DFT results

diamond cubic silicon [Fd-3m], nitrogen substitutional, defect charge -1, N in a relaxed off-site position, scattering by free carriers excluded, 1e20 defects per cm³, at 300 K within the RTA
functional: HSE06 (partly with r²SCAN force constants) + T-matrix and Boltzmann transport
remark: the same calculation in r2SCAN missed its lab check on dopants that give free carriers; from a small supercell, whose images affect the defect strongly
phonon frequency (below which 50% of the heat is carried): 1.5 THz
phonon mean free path (below which 50% of the heat is carried): 1600 nm

4H-silicon carbide, interstitial nitrogen atom, 4H polytype, neutral, 1 unpaired electron, 1e20 defects/cm³, 300 K, relaxation-time approximation
functional: PBEsol (partly with r²SCAN force constants) + T-matrix and Boltzmann transport
remark: the same calculation in r2SCAN missed its lab check; leaves out scattering by the defect's spin or reorientation; from a small supercell, whose images affect the defect strongly
phonon frequency (below which 50% of the heat is carried): 2.7 THz
phonon mean free path (below which 50% of the heat is carried): 1200 nm

cubic gallium arsenide, manganese incorporated on the gallium sublattice, charge state -1, 5 unpaired electrons, free-carrier scattering neglected, defect concentration 1 × 10²⁰ cm⁻³, T = 300 K, RTA
functional: r²SCAN + T-matrix and Boltzmann transport
remark: this method missed its lab check on dopants that give free carriers; the defect's scattering is probably a little low; leaves out scattering by the defect's spin or reorientation
phonon frequency (below which 50% of the heat is carried): 1.6 THz
phonon mean free path (below which 50% of the heat is carried): 160 nm

diamond (carbon), cadmium substitutional, -2 charge state, 1 × 10²⁰ defects per cm³, at 300 K within the relaxation time approximation, excluding scattering by free carriers
functional: HSE06 (partly with r²SCAN force constants) + T-matrix and Boltzmann transport
remark: the same calculation in r2SCAN missed its lab check on dopants that give free carriers; from a small supercell, whose images affect the defect strongly
phonon frequency (below which 50% of the heat is carried): 12 THz
phonon mean free path (below which 50% of the heat is carried): 150 nm

zincblende GeSi, interstitial boron atom, ordered structure, +1 charge state, defect concentration 1×10²⁰ cm⁻³, 300 K, RTA, electron-phonon scattering neglected
functional: HSE06 (partly with r²SCAN force constants) + T-matrix and Boltzmann transport
remark: the same calculation in r2SCAN missed its lab check on dopants that give free carriers; from a small supercell, whose images affect the defect strongly; the real, disordered material conducts heat much less well
phonon frequency (below which 50% of the heat is carried): 1.7 THz
phonon mean free path (below which 50% of the heat is carried): 1200 nm

wurtzite AlN [P63mc], interstitial Mn, charge +1, no free-carrier scattering, 1e20 defects/cm³, 300 K, relaxation-time approximation
functional: PBEsol (partly with r²SCAN force constants) + T-matrix and Boltzmann transport
remark: the same calculation in r2SCAN missed its lab check on dopants that give free carriers; the defect's scattering is probably a little low
phonon frequency (below which 50% of the heat is carried): 3.8 THz
phonon mean free path (below which 50% of the heat is carried): 300 nm